the Ru/o-Hf0.5Zr0.5O2/Ru stack in short circuit ((111)-oriented Pca2_1 film, (0001)-oriented metal) (6 cation planes thick, ordered alloy, hcp Ru strained to fit the film, abrupt single-domain model, polarization counted from cubic fluorite, with In in place of all the outermost cations and 1/2 O removed for each outermost cation at its top interface, polarized toward the top interface) was studied in PBEsol on r2SCAN+rVV10 geometries (remark: not checked against measurements), where its shift in the top-electrode electron injection barrier, referenced to the stoichiometric interface equals 0.83 eV.
A surface Ga atom (bonded to 3 As, and to Cl and Zr of the adsorbate; 0.6 Å below the adsorbate-free surface's top heavy atom) beside intact adsorbed ZrCl4 on clean GaAs(110) surface (coverage 0.74 per nm²) was studied in PBEsol ΔSCF on r2SCAN+rVV10 geometries (remark: its lab check passed, but had no case like this), where its binding energy offset of the gallium 2p3/2 photoemission peak from the substrate's own peak equals 0.24 eV.
Within r2SCAN on HSE06 geometries, a complex of a substitutional fluorine impurity at the oxygen site and a substitutional scandium impurity at the hafnium site in monoclinic HfO2 (charge -1, spin 1/2, on the O site with 3 Hf at a mean 2.08 Å, about C1 symmetry, nucleus: Hf with 7 O at 2.07 to 2.24 Å, 3.22 Å from the atom with the most spin) is found to have an integrated spin magnetization in the atom's Voronoi volume of 0.151 electrons.
A complex of a substitutional carbon impurity at the aluminum site and a substitutional silicon impurity at the aluminum site in α-Al2O3 in R-3c (charge -1, spin 1/2, about C1 symmetry, nucleus: Si with 3 O at 1.61 to 1.63 Å and 1 C at 1.79 Å, part of the defect, 1.79 Å from the atom with the most spin) was studied in HSE06 (remark: the isotropic part lacks core polarization), where its isotropic HFCC of ²⁹Si equals 7.61 MHz and its axial spin-dipolar term b of the ²⁹Si A-tensor (A∥ = a_iso + 2b) equals -2.95 MHz.
Within PBEsol on HSE06 geometries, a complex of aluminum at a substitutional site and a native carbon interstitial in cubic diamond (C) (charge -2, spin 1/2, about Cs symmetry, nucleus: C with 4 C at 1.50 to 1.56 Å, 2.17 Å from the atom with the most spin, mean of 2 alike) is found to have an A_iso(¹³C) of 40.6 MHz, a dipolar ¹³C hyperfine coupling constant T (A∥ = a_iso + 2T) of 3.28 MHz and an integrated spin magnetization in the atom's Voronoi volume of 0.033 electrons.
the protonolysis reaction SnCl4(g) + CH3SH(g) → Sn(CH3S)Cl3(g) + HCl(g) was studied in r2SCAN-D4//ωB97X-D3(BJ) (remark: the same calculation in ωB97M-V missed its lab check on activation energies), where its enthalpy barrier at 298 K with respect to the free reactants on the singlet potential energy surface equals 28.1 kJ/mol.
Within PBE0-D3(BJ) on r2SCAN+rVV10 geometries, one Xe atom in glassy GeSe2 (at one cell's bottleneck, centred 2.23 Å from the nearest atom of the undisturbed glass, closest contact Xe to Se 3.33 Å) (remark: not checked against measurements; a learned potential made the glass; what the saddle joins is unconfirmed; counted from a lower form of the glass; the top is approximate, as no saddle converged) is found to have a permeation barrier (highest point on the lowest-barrier path through the glass, relative to the free gas) of 1.43 eV and a migration barrier from the lowest-energy site to the highest saddle point on the most favorable path through the glass of 1.71 eV.
Within RPBE, a single W adatom on Ta(110) with Zn in a quarter of its top layer (remark: the same calculation in r2SCAN+rVV10 missed its lab check on metal adatoms; the added element's arrangement is assumed) is found to have an Eb of the adatom relative to the free atom (negative = bound) of -5.832 eV.
the reaction SiH2I2* → SiHI2* + H* on Ni-terminated δ-Ni2Si(100) (axes b < a < c) precovered with 13.4 Si per nm² (1.05 nm² cell) was studied in RPBE//rev-vdW-DF2 (remark: the surface itself rearranges), where its transition-state energy relative to the separately adsorbed products equals 1.93 eV and its apparent activation barrier, referenced to the gas-phase reactant equals 0.75 eV.
Within RPBE, a single Co adatom on Cu(100) with Au in a quarter of its top layer (remark: not checked against measurements; the added element's arrangement is assumed) is found to have a hopping barrier along the easiest diffusion direction of 0.600 eV.
A C atom (in C7H9; bonded to 2 H and 2 C) of the adsorbed product of the step Ru(EtCp)2 → Ru(EtCp)* + EtCp* on Ru(0001) (clean surface) (coverage 0.99 per nm²) was studied in RPBE ΔSCF on r2SCAN+rVV10 geometries (remark: its lab check passed, but had no case like this; the product may have lower forms), where its C 1s BE (vs. EF, one-point calibration to experiment) equals 285.09 eV.
Within r²SCAN, Pt2Si in I4/mmm (in shear on (011) along [100], other stresses relaxed) is found to have a volumetric strain at a shear strain of 1.4% of 0.0 %, a volumetric strain at a shear strain of 3.5% of 0.1 %, a volumetric strain at a shear strain of 5.2% of 0.2 %, a volumetric strain at a shear strain of 6.1% of 0.3 %, a volumetric strain at a shear strain of 7% of 0.3 % and a volumetric strain at a shear strain of 7.9% of 0.4 %.
Within r2SCAN+rVV10, Be on Bi's site in rhombohedral Bi2Te3 in R-3m is found to have a beryllium Bader net charge at a total defect charge of -1 of 1.55 e.
A complex of a substitutional molybdenum impurity at the indium site and a fluorine interstitial in cubic In2O3 (charge +1, spin 1/2, on the In site with 6 O at a mean 2.19 Å, about C1 symmetry, nucleus: In with 6 O at 2.12 to 2.25 Å, 3.37 Å from the atom with the most spin) was studied in r2SCAN on HSE06 geometries, where its e²Qq/h of ¹¹⁵In equals 124 MHz and its integrated spin magnetization in the atom's Voronoi volume equals 0.005 electrons.
The etch step (*O)3Si(OH) + H2O(g) → (*O)2Si(OH)2 + *OH (H2O breaking the Si-O back bond, with a neighbouring group of the surface as the proton's relay) on α-cristobalite SiO2(101) surface with 4.9 NH2 groups per nm² (1.63 nm² cell) was studied in transition-state theory on rev-vdW-DF2//r2SCAN+rVV10 (remark: r2SCAN+rVV10 missed its lab check on barriers; a higher saddle may lie on the way; the surface is metastable, as it has a lower form), where its log₁₀[r(1 Torr, 25 °C)/s⁻¹] for reaction from the gas phase (r per free site) equals -18.3, its log₁₀[r(1 Torr, 250 °C)/s⁻¹] for reaction from the gas phase (r per free site) equals -9.7, its log₁₀[r(1 Torr, 600 °C)/s⁻¹] for reaction from the gas phase (r per free site) equals -5.0, its log₁₀[k(25 °C)/s⁻¹] for reaction from the adsorbed complex equals -14.8, its log₁₀[k(250 °C)/s⁻¹] for reaction from the adsorbed complex equals -3.0 and its log₁₀[k(600 °C)/s⁻¹] for reaction from the adsorbed complex equals 3.3.
Within LAK on r2SCAN geometries, a Ga atom (neighbours O at 1.82, 1.87, 1.88, 1.93 and 2.21 Å; nearest metal Ga at 2.97 Å; 2.5 Å from the defect) at interstitial H (charge +1; as a hydroxyl; nearest metals In at 2.5 Å, Ga at 2.5 Å, In at 2.6 Å, In at 2.7 Å and Zn at 2.8 Å) in amorphous mixed oxide of indium, gallium and zinc in the atomic proportions 3:1:2 (remark: such values missed their lab check; a learned potential made the glass) is found to have a gallium-71 quadrupolar coupling C_Q of 18.8 MHz and a ηQ of 0.12.